DFT results

Formula  System  Functional  Remark  Result
amorphous InGaO_x (In/Ga = 3/1)  11 O atoms (those within 4 Å of the defect) at interstitial H (charge -1; as H on metal; nearest metals In at 1.8 Å, In at 2.0 Å, Ga at 2.8 Å, In at 3.0 Å and Ga at 3.1 Å)  DFT-r2SCAN  not checked against measurements; a learned potential made the glass; usually not the lowest form at this charge; without the cell's charged background, about 0.2 eV higher per unit of positive charge  average initial-state O 1s core-level binding energy shift relative to the same atoms in the defect-free structure -0.15 eV
amorphous InGaZnO4  12 O atoms (those within 4 Å of the defect) at an O vacancy (charge +2; the missing O was bonded to 3 In and 1 Ga; nearest metals In at 2.1 Å, Ga at 2.3 Å, In at 2.5 Å, In at 3.0 Å and Ga at 3.3 Å)  DFT-r2SCAN  not checked against measurements; a learned potential made the glass; includes a lasting rearrangement of the glass; without the cell's charged background, about 0.2 eV higher per unit of positive charge  average initial-state O 1s core-level binding energy shift relative to the same atoms in the defect-free structure 0.31 eV
amorphous HfO2 on amorphous InGaZnO4  model's 2 O atoms bonded to one Hf, one In and one Zn in the amorphous InGaZnO4 in a stack  PBEsol on HSE06 geometries  atoms' shifts narrowly missed their lab check; one small model of the interface  average O 1s binding-energy shift in the initial-state approximation, referenced to the mean of the oxygen atoms inside the amorphous InGaZnO₄ -0.65 eV; minimum O 1s binding-energy shift in the initial-state approximation, referenced to the mean line inside the amorphous InGaZnO₄ layer -0.78 eV; highest initial-state O 1s binding energy shift with respect to the average inside the a-InGaZnO₄ -0.52 eV
amorphous In-Ga-Zn-O (In:Ga:Zn = 4:2:3)  12 non-hydroxyl O atoms (those within 4 Å of the defect) at interstitial H (charge -1; as a hydroxyl; nearest metals Zn at 2.3 Å, Zn at 2.5 Å, Zn at 2.7 Å, In at 2.7 Å and In at 2.8 Å)  DFT-r2SCAN  not checked against measurements; a learned potential made the glass; it may ionize in a larger cell; metals trap two of the electrons, and in HSE06 such forms are almost never as stable as charge +1; without the cell's charged background, about 0.2 eV higher per unit of positive charge  average initial-state O 1s core-level binding energy shift relative to the same atoms in the defect-free structure 0.10 eV
amorphous In-Ga-Zn-O (In:Ga:Zn = 5:1:6)  13 O atoms (those within 4 Å of the defect) at an O vacancy (charge +2; the missing O was bonded to 1 In, 1 Ga and 2 Zn; nearest metals Zn at 2.0 Å, Ga at 2.1 Å, In at 2.3 Å, Zn at 2.8 Å and Zn at 3.0 Å)  DFT-r2SCAN  not checked against measurements; a learned potential made the glass; without the cell's charged background, about 0.2 eV higher per unit of positive charge  average initial-state O 1s core-level binding energy shift relative to the same atoms in the defect-free structure 0.40 eV
amorphous In-Zn oxide (In:Zn = 1:2)  11 non-hydroxyl O atoms (those within 4 Å of the defect) at interstitial H (charge -1; as a hydroxyl; nearest metals Zn at 2.5 Å, Zn at 2.5 Å, Zn at 2.7 Å, In at 2.9 Å and Zn at 3.1 Å)  DFT-r2SCAN  not checked against measurements; a learned potential made the glass; it may ionize in a larger cell; metals trap two of the electrons, and in HSE06 such forms are almost never as stable as charge +1; includes a lasting rearrangement of the glass; without the cell's charged background, about 0.2 eV higher per unit of positive charge  average initial-state O 1s core-level binding energy shift relative to the same atoms in the defect-free structure -0.14 eV
amorphous In-Ga-Zn-O (In:Ga:Zn = 3:1:2)  12 O atoms (those within 4 Å of the defect) at interstitial H (charge -1; as H on metal; nearest metals Zn at 1.8 Å, In at 1.8 Å, Ga at 2.3 Å, Zn at 2.6 Å and In at 3.5 Å)  DFT-r2SCAN  not checked against measurements; a learned potential made the glass; usually not the lowest form at this charge; without the cell's charged background, about 0.2 eV higher per unit of positive charge  average initial-state O 1s core-level binding energy shift relative to the same atoms in the defect-free structure -0.08 eV
amorphous In-Ga-Zn-O (In:Ga:Zn = 1:1:4)  11 O atoms (those within 4 Å of the defect) at interstitial H (charge -1; as H on metal; nearest metals Zn at 1.7 Å, Zn at 1.8 Å, Zn at 2.4 Å, Zn at 2.6 Å and Zn at 2.6 Å)  DFT-r2SCAN  not checked against measurements; a learned potential made the glass; usually not the lowest form at this charge; without the cell's charged background, about 0.2 eV higher per unit of positive charge  average initial-state O 1s core-level binding energy shift relative to the same atoms in the defect-free structure -0.14 eV
Mo(110)/amorphous Al₂O₃/Mo(110) with an excess of 6.2 O atoms nm⁻²  model's 81 O atoms bonded to three Al in the amorphous Al2O3 in a stack  PBEsol on r2SCAN geometries  atoms' shifts narrowly missed their lab check; one small model of the interface; the stack has a lower, rebuilt form; the shift's zero is unsure by a few tenths of an eV  O 1s ΔBE (initial state, mean) vs. the a-Al₂O₃ average at 3–5.5 Å from the metal -0.12 eV; minimum initial-state O 1s core-level shift relative to the mean line in amorphous Al₂O₃ 3 to 5.5 Å from the metal -0.97 eV; maximum initial-state ΔE_B(O 1s) relative to the mean E_B at 3–5.5 Å from the metal in amorphous Al₂O₃ 1.02 eV
amorphous InGaO_x (In/Ga = 2/1)  12 non-hydroxyl O atoms (those within 4 Å of the defect) at interstitial H (charge +1; as a hydroxyl; nearest metals In at 2.6 Å, In at 2.6 Å, In at 2.9 Å, In at 3.2 Å and Ga at 3.4 Å)  DFT-r2SCAN  not checked against measurements; a learned potential made the glass; without the cell's charged background, about 0.2 eV higher per unit of positive charge  average initial-state O 1s core-level binding energy shift relative to the same atoms in the defect-free structure 0.07 eV
amorphous In-Ga-Zn oxide (In:Ga:Zn = 1:1:2)  9 O atoms (those within 4 Å of the defect) at interstitial H (charge -1; as H on metal; nearest metals Zn at 1.7 Å, In at 2.0 Å, Zn at 2.5 Å, Ga at 3.1 Å and Zn at 3.1 Å)  DFT-r2SCAN  not checked against measurements; a learned potential made the glass; usually not the lowest form at this charge; without the cell's charged background, about 0.2 eV higher per unit of positive charge  average initial-state O 1s core-level binding energy shift relative to the same atoms in the defect-free structure -0.17 eV
Al₂O₃ on InAs(001) (In-term.)  model's 8 O atoms bonded to two In and one Al in the amorphous Al2O3 in a stack  PBEsol on HSE06 geometries  atoms' shifts narrowly missed their lab check; one small model of the interface  average O 1s binding-energy shift in the initial-state approximation, referenced to the mean of the oxygen atoms inside the amorphous Al₂O₃ 0.26 eV; minimum O 1s binding-energy shift in the initial-state approximation, referenced to the mean line inside the amorphous Al₂O₃ layer -0.26 eV; highest initial-state O 1s binding energy shift with respect to the average inside the a-Al₂O₃ 0.67 eV
amorphous GaZnO_x (Ga/Zn = 2/1)  10 O atoms (those within 4 Å of the defect) at an O vacancy holding one H (charge -1; as H on metal; the missing O was bonded to 3 Ga; nearest metals Ga at 1.8 Å, Ga at 2.4 Å, Ga at 2.5 Å, Ga at 2.6 Å and Zn at 3.0 Å)  DFT-r2SCAN  not checked against measurements; a learned potential made the glass; metals trap two of the electrons, and in HSE06 such forms are almost never as stable as charge +1; without the cell's charged background, about 0.2 eV higher per unit of positive charge  average initial-state O 1s core-level binding energy shift relative to the same atoms in the defect-free structure -0.13 eV
W(110)/amorphous Al₂O₃/W(110) with an excess of 6.2 O atoms nm⁻²  model's 16 O atoms bonded to three W and one Al in the amorphous Al2O3 in a stack  PBEsol on r2SCAN geometries  atoms' shifts narrowly missed their lab check; one small model of the interface; the stack has a lower, rebuilt form; the shift's zero is unsure by a few tenths of an eV  O 1s ΔBE (initial state, mean) vs. the a-Al₂O₃ average at 3–5.5 Å from the metal 0.96 eV; minimum initial-state O 1s core-level shift relative to the mean line in amorphous Al₂O₃ 3 to 5.5 Å from the metal 0.75 eV; maximum initial-state ΔE_B(O 1s) relative to the mean E_B at 3–5.5 Å from the metal in amorphous Al₂O₃ 1.20 eV
amorphous In2O3  13 O atoms (those within 4 Å of the defect) at an O vacancy (charge +2; the missing O was bonded to 4 In; nearest metals In at 2.2 Å, In at 2.4 Å, In at 2.4 Å, In at 2.7 Å and In at 4.0 Å)  DFT-r2SCAN  not checked against measurements; a learned potential made the glass; without the cell's charged background, about 0.2 eV higher per unit of positive charge  average initial-state O 1s core-level binding energy shift relative to the same atoms in the defect-free structure 0.13 eV
amorphous In-Zn oxide (In:Zn = 1:5)  10 non-hydroxyl O atoms (those within 4 Å of the defect) at interstitial H (charge +1; as a hydroxyl; nearest metals Zn at 2.4 Å, In at 2.8 Å, Zn at 2.8 Å, Zn at 2.8 Å and In at 2.9 Å)  DFT-r2SCAN  not checked against measurements; a learned potential made the glass; includes a lasting rearrangement of the glass; without the cell's charged background, about 0.2 eV higher per unit of positive charge  average initial-state O 1s core-level binding energy shift relative to the same atoms in the defect-free structure -0.04 eV
amorphous GaZnO_x (Ga/Zn = 1/1)  12 O atoms (those within 4 Å of the defect) at an O vacancy holding one H (charge +1; as H on metal; the missing O was bonded to 3 Ga; nearest metals Ga at 1.7 Å, Ga at 2.0 Å, Ga at 2.7 Å, Zn at 3.2 Å and Zn at 3.2 Å)  DFT-r2SCAN  not checked against measurements; a learned potential made the glass; without the cell's charged background, about 0.2 eV higher per unit of positive charge  average initial-state O 1s core-level binding energy shift relative to the same atoms in the defect-free structure -0.01 eV
amorphous In-Ga-Zn oxide (In:Ga:Zn = 1:3:2)  12 O atoms (those within 4 Å of the defect) at an O vacancy (charge +2; the missing O was bonded to 3 Ga; nearest metals Ga at 1.9 Å, Ga at 1.9 Å, Ga at 2.4 Å, Zn at 2.7 Å and Zn at 3.1 Å)  DFT-r2SCAN  not checked against measurements; a learned potential made the glass; without the cell's charged background, about 0.2 eV higher per unit of positive charge  average initial-state O 1s core-level binding energy shift relative to the same atoms in the defect-free structure 0.52 eV
amorphous InZnO_x (In/Zn = 1/3)  13 O atoms (those within 4 Å of the defect) at an O vacancy holding one H (charge +1; as H on metal; the missing O was bonded to 2 In and 2 Zn; nearest metals In at 2.1 Å, Zn at 2.2 Å, In at 2.5 Å, Zn at 2.7 Å and Zn at 2.7 Å)  DFT-r2SCAN  not checked against measurements; a learned potential made the glass; without the cell's charged background, about 0.2 eV higher per unit of positive charge  average initial-state O 1s core-level binding energy shift relative to the same atoms in the defect-free structure 0.10 eV
amorphous Ga2O3  14 O atoms (those within 4 Å of the defect) at an O vacancy holding one H (charge +1; as H on metal; the missing O was bonded to 4 Ga; nearest metals Ga at 1.8 Å, Ga at 2.1 Å, Ga at 2.2 Å, Ga at 2.3 Å and Ga at 3.4 Å)  DFT-r2SCAN  not checked against measurements; a learned potential made the glass; without the cell's charged background, about 0.2 eV higher per unit of positive charge  average initial-state O 1s core-level binding energy shift relative to the same atoms in the defect-free structure 0.29 eV
amorphous In-Ga-Zn oxide (In:Ga:Zn = 5:1:3)  12 O atoms (those within 4 Å of the defect) at interstitial H (charge -1; as H on metal; nearest metals In at 1.9 Å, In at 1.9 Å, In at 2.5 Å, In at 2.8 Å and Zn at 3.3 Å)  DFT-r2SCAN  not checked against measurements; a learned potential made the glass; usually not the lowest form at this charge; without the cell's charged background, about 0.2 eV higher per unit of positive charge  average initial-state O 1s core-level binding energy shift relative to the same atoms in the defect-free structure -0.16 eV
amorphous In-Ga-Zn oxide (In:Ga:Zn = 1:2:1)  11 O atoms (those within 4 Å of the defect) at interstitial H (charge -1; as H on metal; nearest metals Zn at 1.7 Å, In at 2.0 Å, In at 2.6 Å, Zn at 3.0 Å and Ga at 3.1 Å)  DFT-r2SCAN  not checked against measurements; a learned potential made the glass; usually not the lowest form at this charge; without the cell's charged background, about 0.2 eV higher per unit of positive charge  average initial-state O 1s core-level binding energy shift relative to the same atoms in the defect-free structure -0.14 eV
amorphous Al₂O₃ with an amorphous ZrO₂ overlayer  model's 6 O atoms bonded to four Al in the amorphous Al2O3 in a stack  PBEsol on HSE06 geometries  atoms' shifts narrowly missed their lab check; one small model of the interface; includes this model's interface dipole  average O 1s binding-energy shift in the initial-state approximation, referenced to the mean of the oxygen atoms inside the amorphous ZrO₂ 0.14 eV; minimum O 1s binding-energy shift in the initial-state approximation, referenced to the mean line inside the amorphous ZrO₂ layer -0.21 eV; highest initial-state O 1s binding energy shift with respect to the average inside the a-ZrO₂ 0.51 eV
amorphous In-Ga-Zn oxide (In:Ga:Zn = 3:1:1)  15 O atoms (those within 4 Å of the defect) at an O vacancy holding one H (charge -1; as H on metal; the missing O was bonded to 3 In; nearest metals In at 1.8 Å, In at 2.0 Å, In at 2.5 Å, Zn at 2.6 Å and In at 3.6 Å)  DFT-r2SCAN  not checked against measurements; a learned potential made the glass; metals trap two of the electrons, and in HSE06 such forms are almost never as stable as charge +1; without the cell's charged background, about 0.2 eV higher per unit of positive charge  average initial-state O 1s core-level binding energy shift relative to the same atoms in the defect-free structure -0.10 eV